Compound	System	Theory	Remark	Result
amorphous indium gallium zinc oxide with an atomic ratio of In:Ga:Zn = 1:2:1	O atom (bonded to 1 In, 2 Ga and 1 Zn; 3.78 Å from the defect) at an O vacancy (charge 0; the missing O was bonded to 1 In, 1 Ga and 1 Zn; nearest metals Ga at 1.7 Å, In at 1.8 Å, Zn at 1.9 Å, Ga at 3.7 Å and In at 4.0 Å)	LAK on r²SCAN geometries	such values missed their lab check; a learned potential made the glass	quadrupole coupling C_Q of ¹⁷O 3.85 MHz
ZB ZnO containing yttrium dopants on 12.5% of cation sites and compensating cation vacancies at a site fraction of 6.25%	zero pressure, one Zn39Y6O48 SQS	r²SCAN+rVV10	not checked against measurements	energy relative to the wurtzite phase 11.0 meV per formula unit